DFT results

transition-state theory on r2SCAN+rVV10 predicts that the reaction CHO2* + H2O → HCOOH + OH* at a full inhibitor layer of HCOOH (bound by HCOOH + OH* → CHO2* + H2O; 6.7 per nm²) on amorphous HfO2 with 6.7 OH per nm² (1.19 nm² cell, gas at 10 Pa) (remark: this method missed its lab check on layers' densities and losses; one patch of a glass that a learned potential made; with estimated vibrations) has an Arrhenius activation energy for desorption of the gaseous product at 250 °C of 0.88 eV, a log₁₀ of the Arrhenius prefactor for desorption of the gaseous reaction product, in s⁻¹, at 250 °C of 18.6 and a log10(k_des/s⁻¹) of the gaseous product at 250 °C of 10.0.